DFT results

Task: estimate the DFT-LDA result for a (11-20) slab of InGa4AsSb4 in R3m (6.5 Å film).
Answer: calculated band gap 0.21 eV

Q: What does HISS give for a (110) slab of HfMnIrRh in F-43m (4.4 Å film)?
A: The calculated band gap is 0.00 eV.

Task: estimate the HSE12 result for the (001) surface of VMoTaO6 in P-421m (17.1 Å film) (remark: doubtful).
Answer: calculated band gap 0.71 eV

Task: estimate the HSE06 hybrid DFT result for TiVWMn in F-43m.
Answer: calculated band gap 0.00 eV

Task: estimate the mBEEF result for a (110) slab of AgAl3 in P4/nmm (6.1 Å film).
Answer: calculated band gap 0.00 eV

Q: What does HSE06 hybrid DFT give for Ca2Cr3O8 in C2/m (remark: doubtful)?
A: The calculated band gap is 1.50 eV.

Q: What does HISS give for a (100) slab of NbMoN in P4/nmm (9.2 Å film)?
A: The calculated band gap is 0.00 eV.

Q: What does HSE06 hybrid DFT give for a (100)-cut slab of Au2Ag12In5 (about 13 Å thick (on the ordered crystal's own axes))?
A: The calculated band gap is 0.00 eV.